zinc selenide, (110) film, thickness ≈ 12 Å / HSE06 / theoretical energy band gap 2.69 eV
MoTaS<sub>3</sub>Se [#156], neutral Mo<sub>S</sub> center (site 1 of 3), pure-element reservoirs, 24-atom supercell / PET-OMat-S (machine-learned potential) (remark: doubtful: it includes the strain energy of another functional's geometry) / defect formation energy 4.57 eV
2H-aluminum phosphide(11-20), thickness t = 5.8 Å / PBEsol / ionization potential (IP) 5.79 eV
Hf<sub>3</sub>S<sub>4</sub>Se<sub>2</sub> [#12] / PBE+D3(BJ) / lattice constant a 13.31 angstrom / lattice constant b 3.639 angstrom / cell length c 8.697 angstrom / crystal density 6.723 g cm⁻³ / average nearest-neighbour interatomic distance 2.553 angstrom / conventional-cell β 105.5 degrees
Cd<sub>5</sub>S<sub>2</sub>SeTe<sub>2</sub> [#8], neutral Li<sub>i</sub> center, pure-element reservoirs, 30-atom supercell / PBEsol / defect formation energy -0.46 eV
In5PAs4 [R3m], (11-20) surface, 4.3 Å film / PBE / ionization potential (IP) 5.05 eV
NiFe<sub>3</sub>B<sub>2</sub>(110) [#42], thickness t = 5.3 Å / PBE / electronic DOS in a window of about ±0.2 eV centered on the Fermi energy 0.746 states/eV per atom / spin polarization around the Fermi energy -38.10 % / highest spin magnetic moment among all atomic sites 2.681 μB
Na3As-type rubidium arsenide / r2SCAN / cell volume per atom 43.0 Å^3/atom